| Compound | System | Method | Remark | Coverage-induced change in adsorption energy from the clean surface (positive if weaker) [eV] |
|---|---|---|---|---|
| Ru(PhEt)(chd) adsorbed on Ru(10-15) precovered with 5.9 CO per nm² | 1.69 nm² cell, PhEt: ethylbenzene, chd: 1,3-cyclohexadiene | rev-vdW-DF2 | this method missed its lab check on clean surfaces; a bond is so stretched that an adsorbate may be little more than its pieces; an adsorbate's ring lies on the surface, and has nearly left its metal; an adsorbed state may be short-lived | 1.00 |